Calculated properties

| Crystal | Space group | Theory | Result |
|---|---|---|---|
| SrAgP2O7 | P21/c | r²SCAN shifted to the HSE06 gap | refractive index n at 589 nm for polarisation normal to (100) 1.74; refractive index n in the crystallographic c direction at λ = 589 nm 2.02; refractive index along the b axis at 589 nm 2.05 |
| Cs$_3$RbAg$_2$As$_2$ | Pm, no. 6 | r²SCAN+rVV10 shifted to the HSE06 gap | n(589 nm) at 34° from the a axis 2.65; refractive index n for 589 nm light polarised at 51° to the c axis 3.42; refractive index along the b axis at 589 nm 3.50 |
| KMnPuBr$_6$ | P$\bar{3}$1c, no. 163 | r²SCAN+U+rVV10 shifted to the HSE06 gap | index of refraction at 589 nm for light polarized perpendicular to the c-axis 1.77; refractive index n in the crystallographic c direction at λ = 589 nm 1.73 |
| Sr$_2$BiV$_3$O$_{11}$ | P$\bar{1}$, no. 2 | r²SCAN shifted to the HSE06 gap | refractive index n for 589 nm light polarised at 32° to the c axis 2.09; n(589 nm) at 24° from the a axis 2.12; refractive index at 589 nm for light polarized at 25° to b 2.18 |
| sodium ferrate(V) | P2/c, no. 13 | r²SCAN+U shifted to the HSE06 gap | n(589 nm) at 7° from the a axis 2.42; refractive index along the b axis at 589 nm 2.69; n (λ = 589 nm, E nearly ⊥ ab) 2.96 |
| InGaSn$_2$S$_5$ | Cmc2$_1$, no. 36 | r²SCAN+rVV10 shifted to the HSE06 gap | refractive index n along [100] at λ = 589 nm 3.67; refractive index along the b axis at 589 nm 3.31; refractive index n in the crystallographic c direction at λ = 589 nm 4.05 |
| Ni3TeO6 | R-3 | r²SCAN+U shifted to the HSE06 gap | index of refraction at 589 nm for light polarized perpendicular to the c-axis 2.07; refractive index n in the crystallographic c direction at λ = 589 nm 2.05 |
| Tl$_4$Zn$_3$F$_{10}$ | I4/mmm, no. 139 | r²SCAN shifted to the HSE06 gap | index of refraction at 589 nm for light polarized perpendicular to the c-axis 1.89; refractive index n in the crystallographic c direction at λ = 589 nm 1.88 |
| SrLa$_2$Fe$_2$O$_7$ | I4/mmm, no. 139 | r²SCAN+U shifted to the HSE06 gap | index of refraction at 589 nm for light polarized perpendicular to the c-axis 2.21; refractive index n in the crystallographic c direction at λ = 589 nm 2.23 |
| K3PmSm2Se6 | C2/m | r²SCAN+rVV10 shifted to the HSE06 gap | n(589 nm, E ⊥ ab) 2.32; refractive index along the b axis at 589 nm 2.51; refractive index n along [100] at λ = 589 nm 2.51 |
| CsBePuSe$_3$ | P2$_1$/m, no. 11 | r²SCAN+rVV10 shifted to the HSE06 gap | refractive index n for 589 nm light polarised at 26° to the c axis 2.13; n(589 nm) at 46° from the a axis 2.44; refractive index along the b axis at 589 nm 2.63 |
| C$_{14}$H$_{16}$CdN$_2$O$_6$ | P2$_1$/c, no. 14 | r²SCAN+rVV10 shifted to the HSE06 gap | refractive index along the b axis at 589 nm 1.63; n(589 nm) at 15° from the a axis 1.74; refractive index n for 589 nm light polarised at 49° to the c axis 1.83 |